Calculated properties

When orthorhombic ordered Na0.5Li0.5AgTe (No. 26) is calculated with r2SCAN+rVV10, the magnetic moment is 0.00 μB/atom.

We ran DFT-PBEsol on cubic Ca3SiBr3 (No. 221) and found that its magnetic moment is 0.00 μB/atom.

We ran DFT (r2SCAN) on tetragonal LiZr3N4 (No. 139) and found that its magnetic moment is 0.00 μB/atom.

When orthorhombic NbFeB3 (No. 63) is calculated with DFT-PBEsol, the magnetic moment is 0.00 μB/atom.

We ran DFT (r2SCAN) on tetragonal CaPtN (No. 131) and found that its magnetic moment is 0.00 μB/atom.

When tetragonal CuAlCl4 (No. 112) is calculated with r2SCAN+rVV10, the magnetic moment is 0.00 μB/atom.

We ran optB86b-vdW on RbRhP (P4/nmm) and found that its magnetic moment is 0.00 μB/atom.

We ran DFT (r2SCAN) on IO2F (C2) and found that its magnetic moment is 0.00 μB/atom.

We ran DFT (r2SCAN) on LiGaS2 (Pna21) and found that its magnetic moment is 0.00 μB/atom.

We ran DFT (r2SCAN) on Li2MgGeO4 (P4122) and found that its magnetic moment is 0.00 μB/atom.

When NaIn2AlTe4 (I222) is calculated with r2SCAN+rVV10, the magnetic moment is 0.00 μB/atom.

We ran DFT-PBE on hexagonal Li2Rh3Bi3 (No. 193) and found that its magnetic moment is 0.00 μB/atom.